Computed values

## MoPt4 in I4/m
HSE06 results
near-Fermi-level density of states (DOS, window half-width ≈ 0.4 eV): 0.661 states/eV per atom

## TiGe in Cmcm
r2SCAN+rVV10 results
near-Fermi-level density of states (DOS, window half-width ≈ 0.4 eV): 0.469 states/eV per atom

## Rb2AgTeH in P4/mmm
r2SCAN+rVV10 results
near-Fermi-level density of states (DOS, window half-width ≈ 0.4 eV): 0.208 states/eV per atom

## Sr2MgGa7 in C222
optB86b-vdW results
near-Fermi-level density of states (DOS, window half-width ≈ 0.4 eV): 0.296 states/eV per atom

## Cd3N2 in C2/m
r²SCAN results
near-Fermi-level density of states (DOS, window half-width ≈ 0.4 eV): 0.075 states/eV per atom

## Ba2MgCd3Sb4 in C222
LDA results
near-Fermi-level density of states (DOS, window half-width ≈ 0.4 eV): 0.121 states/eV per atom

## NbAl5 in P6322
WC results
near-Fermi-level density of states (DOS, window half-width ≈ 0.4 eV): 0.575 states/eV per atom

## In4BiSb2Se in I-42m
LDA results
near-Fermi-level density of states (DOS, window half-width ≈ 0.4 eV): 0.290 states/eV per atom
highest Γ-point phonon frequency of the simulation cell: 173.9 1/cm

## β-Nb2N
HSE06 results
near-Fermi-level density of states (DOS, window half-width ≈ 0.4 eV): 0.314 states/eV per atom

## Ge5C in Imm2
optB88-vdW results
near-Fermi-level density of states (DOS, window half-width ≈ 0.4 eV): 0.076 states/eV per atom

## ZrSe in P4/nmm
LAK results
near-Fermi-level density of states (DOS, window half-width ≈ 0.4 eV): 0.547 states/eV per atom

## SrZn4Pd in P-6m2
r2SCAN+SOC results
near-Fermi-level density of states (DOS, window half-width ≈ 0.4 eV): 0.469 states/eV per atom
excess enthalpy over a mechanical mixture of P6/mmm SrZn5 and P6/mmm SrPd5: -113.4 meV atom⁻¹

## Fe6AlGaSi4 in I4/mmm, under uniaxial strain of +1.5% in the [001] direction
rMGGAC results
near-Fermi-level density of states (DOS, window half-width ≈ 0.4 eV): 0.530 states/eV per atom

## NbPtAl2 in Cmmm
r²SCAN results
near-Fermi-level density of states (DOS, window half-width ≈ 0.4 eV): 0.419 states/eV per atom

## ZrNbTiN3 in P6322
rSCAN results
near-Fermi-level density of states (DOS, window half-width ≈ 0.4 eV): 0.532 states/eV per atom

## Ta2NbV3Mn6 in Cmmm
HSE06 results
near-Fermi-level density of states (DOS, window half-width ≈ 0.4 eV): 0.207 states/eV per atom